DFT results

At the r2SCAN+rVV10 level, intermetallic AuZn₂Al₆ (P6̄2m) shows a computed band gap of 0.0 eV.
According to WC, Nb3Ru4Al (I4/mmm) has a computed band gap of 0.0 eV.
At the r2SCANh level, CsLaO₂ (cesium lanthanum oxide) (P6₃/mmc) shows a computed band gap of 4.1 eV.
At the DD-r2SCANH level, germanium carbide (R3m) shows a computed band gap of 3.0 eV.
At the HSE level, Na₂N₃Br (P4/mbm) shows a computed band gap of 4.2 eV.
According to r2SCAN+D3(BJ), 2H-tungsten diselenide (uniaxially strained by -3% along [0001]) has a computed band gap of 1.0 eV. Experiment gives WSe2 (P63/mmc) a band gap of 1.2 eV (n-type).
According to r²SCAN, intermetallic Ir₂NiPt₂ (R3̄m) has a computed band gap of 0.0 eV.
According to sX-LDA, AlIn₂PAs₂ (P3m1) has a computed band gap of 0.9 eV.
At the HSE12s level, TiSnO4 (I41md) shows a computed band gap of 3.9 eV.
At the HSE level, intermetallic SrZn₃Ga (I4mm) shows a computed band gap of 0.0 eV.
At the DFT-LDA level, intermetallic WMo₂Ni (I4/mmm) shows a computed band gap of 0.0 eV.
According to HSE, Ta2Nb3HfC6 (P3m1) (on the lattice of Ta2Nb3VC6) has a computed band gap of 0.0 eV.